## Sc2Tc3Si4 (space group P21/c)
PBEsol, harmonic results
PBEsol frequency of the lowest zone-center optical mode (imaginary given as negative): 17 cm⁻¹
PBEsol maximum zone-center phonon frequency without the nonanalytic term: 452 cm⁻¹
lowest phonon frequency at cell-doubling q-points (PBEsol, negative if imaginary): -44 cm⁻¹
PBEsol frequency of the most unstable phonon mode (negative, or 0 if no mode is unstable): -44 cm⁻¹
ω_max (PBEsol phonons): 452 cm⁻¹

## hcp Fe (space group P6₃/mmc, no. 194)
PBEsol, harmonic results
remark: relaxed again to a c axis 13% shorter than its try's
PBEsol frequency of the lowest zone-center optical mode (imaginary given as negative): 249 cm⁻¹
PBEsol maximum zone-center phonon frequency without the nonanalytic term: 340 cm⁻¹
lowest phonon frequency at cell-doubling q-points (PBEsol, negative if imaginary): 173 cm⁻¹
PBEsol frequency of the most unstable phonon mode (negative, or 0 if no mode is unstable): 0 cm⁻¹
ω_max (PBEsol phonons): 344 cm⁻¹
⟨ωph⟩ from PBEsol: 260 cm⁻¹

## PrAu2In (space group Fm-3m)
PBEsol, harmonic results
PBEsol frequency of the lowest zone-center optical mode (imaginary given as negative): 67 cm⁻¹
PBEsol maximum zone-center phonon frequency without the nonanalytic term: 128 cm⁻¹
lowest phonon frequency at cell-doubling q-points (PBEsol, negative if imaginary): -8 cm⁻¹
PBEsol frequency of the most unstable phonon mode (negative, or 0 if no mode is unstable): -8 cm⁻¹
ω_max (PBEsol phonons): 144 cm⁻¹